{"compound": "CrGdO4", "space_group": "I4_122, #98", "system": "155Gd Mössbauer effect", "method": "r²SCAN", "isomer shift against a source in SmPd3 (Gd) [mm/s]": 0.58, "quadrupole coupling (Gd) [mm/s]": -1.51, "field gradient Vzz (Gd) [×10²¹ V/m²]": -3.44, "field gradient's asymmetry (Gd)": 0.96}
{"compound": "Ni4Sc3Si4", "space_group": "Immm, #71", "method": "r²SCAN", "bulk modulus [GPa]": 151}
{"compound": "Ir5RuNb6", "space_group": "C2/m, #12", "method": "r²SCAN", "reflectance (450 nm) [%]": 62, "reflectance (550 nm) [%]": 59, "reflectance (633 nm) [%]": 53, "reflectance (650 nm) [%]": 52}
{"compound": "Ru5Zr2GeSi2", "space_group": "P4/mbm, #127", "method": "r²SCAN", "mean Bader charge (Zr) [e]": 1.69, "mean Bader charge (Ru) [e]": -0.96, "mean Bader charge (Ge) [e]": 0.15, "mean Bader charge (Si) [e]": 0.63}
{"compound": "Zr6As2O", "space_group": "C2/m, #12", "method": "r²SCAN", "volume [Å³/atom]": 18.5}
{"compound": "Mn4Ge2CN", "space_group": "P-3m1, #164", "method": "r²SCAN", "electrons per atom (filled shells, C 2p)": 3.5, "band centre from the Fermi level (filled shells, C 2p) [eV]": -4.53, "electrons per atom (filled shells, N 2p)": 4.4, "band centre from the Fermi level (filled shells, N 2p) [eV]": -5.39}
{"compound": "C9H12Cl2N4", "space_group": "P-1, #2", "method": "r²SCAN+rVV10", "elastic constant (C24) [GPa]": 1.8, "elastic constant (C25) [GPa]": 0.2, "elastic constant (C26) [GPa]": 0.3, "elastic constant (C34) [GPa]": 6.7, "elastic constant (C35) [GPa]": -1.9, "elastic constant (C36) [GPa]": -2.5}
{"compound": "GaIn2Au4Ba", "space_group": "R-3m, #166", "method": "r²SCAN", "nearest neighbours (Au–In) [Å]": 2.73, "nearest neighbours (Au–Ga) [Å]": 2.76, "nearest neighbours (Ba–Au) [Å]": 3.47}
{"compound": "Pd5CuZn6", "space_group": "Cmmm", "method": "r²SCAN", "absorption of a small sphere in water (400 to 700 nm) [μm²/μm³]": 27, "absorption of a small sphere in water (700 to 1350 nm) [μm²/μm³]": 4.1}
{"compound": "V4TiMnO12", "space_group": "C2, #5", "method": "r²SCAN+U", "electrons per atom (filled shells, O 2p)": 4.8, "band centre from the valence band top (filled shells, O 2p) [eV]": -3.87}
{"compound": "RhNaF4", "space_group": "P2_1/c, #14", "method": "HSE06", "theoretical least direct gap [eV]": 3.38, "theoretical band gap with spin-orbit coupling [eV]": 3.35}
{"compound": "AgCu3", "space_group": "C2/m, #12", "method": "r²SCAN", "unscreened plasma energy of free electrons [eV]": 8.72, "least unscreened plasma energy over polarisations [eV]": 8.38, "plasmonic quality −ε1/ε2 at 633 nm": 1.7, "sunlight absorbed by an opaque piece [%]": 18, "daylight through a 10 nm film [%]": 44, "width of hyperbolic range [eV]": 0.00}